Simulation summary

Formula & Symmetry & Case & Method & Result \\
\hline
In3Al2PSb4 & C2 & - & r2SCAN meta-GGA & effective mass of electrons 0.06 m₀ \\
PdSnS$_2$Te & C2/m, monoclinic & - & HSE06 hybrid DFT & theoretical bandgap 1.63 eV \\
Li2LaSi2 & P4/mmm & - & DFT (PBEsol) & volume 19.8 Å^3/atom \\
antimonyl chloride & P4/nmm, tetragonal & in the unit cell of GdOCl & DFT-LDA & theoretical minimum vertical band gap 1.635 eV \\